Calculated properties

Crystal; Theory; Remark; ΔEr (each adsorbed species calculated separately) [eV]
loss of one H atom from adsorbed SiH3Cl to the Mo(110) surface, leaving SiH2Cl* and H*; RPBE//rev-vdW-DF2; not checked against measurements; -0.41